DFT results

r2SCAN + T-matrix predicts that Sn on Si's site in beta-Si3N4 in P63/m (neutral) (remark: not checked against measurements; this method makes the pure crystal's conductivity far too high) has a ν_res for phonon scattering of 3.8 THz.
r2SCAN + T-matrix predicts that a Ti dopant on a B site (Ti_B) in cubic AsB in F-43m (charge 0, spin moment 1 μ_B, Ti off-site after relaxation, vacancy–interstitial-like geometry) (remark: not checked against measurements; leaves out scattering by the defect's spin or reorientation; rough, as its electronic state depends on the k-points) has a ν_res for phonon scattering of 2.6 THz.
r2SCAN + T-matrix gives a Cl interstitial (Cl_i) in beta-CSi (in the q = +1 charge state) (remark: not checked against measurements; the defect's scattering is probably a little low; a weak resonance can come from the cell's size) a ν_res for phonon scattering of 4.6 THz.
HSE06 (partly with r2SCAN force constants) + T-matrix predicts that a Cl interstitial (Cl_i) in diamond (C) (in the q = +1 charge state) (remark: not checked against measurements; from a small supercell, whose images affect the defect strongly) has a ν_res for phonon scattering of 6.5 THz.
PBEsol (partly with r2SCAN force constants) + T-matrix predicts that Ir on Si's site in diamond cubic Si in Fd-3m (charge +1) (remark: not checked against measurements; from a small supercell, whose images affect the defect strongly) has a ν_res for phonon scattering of 2.0 THz.
HSE06 (partly with r2SCAN force constants) + T-matrix gives a B dopant on a Ga site (B_Ga) in zincblende AsGa in F-43m (electrically neutral) (remark: not checked against measurements) a ν_res for phonon scattering of 3.8 THz.
HSE06 (partly with r2SCAN force constants) + T-matrix gives a Hf dopant on a Sn site (Hf_Sn) in rutile O2Sn in P4_2/mnm (electrically neutral) (remark: not checked against measurements) a ν_res for phonon scattering of 2.5 THz.
r2SCAN + T-matrix gives a Zr dopant on an Al site (Zr_Al) in wurtzite AlN in P6_3mc (in the q = +1 charge state) (remark: not checked against measurements; the defect's scattering is probably a little low; a weak resonance can come from the cell's size) a ν_res for phonon scattering of 4.1 THz.
HSE06 (partly with r2SCAN force constants) + T-matrix predicts that a Cu interstitial (Cu_i) in cubic BP (in the q = +1 charge state) (remark: not checked against measurements) has a ν_res for phonon scattering of 4.0 THz.
PBEsol (partly with r2SCAN force constants) + T-matrix gives Sn on Al's site in alpha-Al2O3 in R-3c (charge +1) (remark: not checked against measurements; the defect's scattering is probably a little low; a weak resonance can come from the cell's size) a ν_res for phonon scattering of 4.5 THz.
PBEsol (partly with r2SCAN force constants) + T-matrix predicts that Fe on In's site in zinc-blende InP in F-43m (neutral, 5 unpaired electrons) (remark: not checked against measurements; leaves out scattering by the defect's spin or reorientation) has a ν_res for phonon scattering of 2.8 THz.
r2SCAN + T-matrix predicts that Ca on Si's site in zinc-blende GeSi in F-43m (ordered model, charge -2, Ca relaxed off the site) (remark: not checked against measurements; the real, disordered material conducts heat much less well) has a ν_res for phonon scattering of 1.8 THz.